Simulation summary

Al3 As3 Ga1 Li1 Se2 (Imm2, #44), light: 520, lifetime: 1, gap: HSE06, bands: semilocal; a photovoltaic cell's simulation (drift-diffusion, with HSE06's gap and AMSET on r²SCAN's bands); PCE under a 520 nm laser: 53.5 %; open-circuit voltage under 520 nm laser illumination: 1.74 V; Isc per watt of incident laser power at 520 nm: 398 mA/W; FF under 520 nm laser irradiation: 77 %
Ge1 Mg1 P2 (I-42d, #122), light: 520, lifetime: 1, gap: HSE06, bands: semilocal; a photovoltaic cell's simulation (drift-diffusion, with HSE06's gap and AMSET on r²SCAN's bands); PCE under a 520 nm laser: 3.4 %; open-circuit voltage under 520 nm laser illumination: 1.40 V; Isc per watt of incident laser power at 520 nm: 34 mA/W; FF under 520 nm laser irradiation: 72 %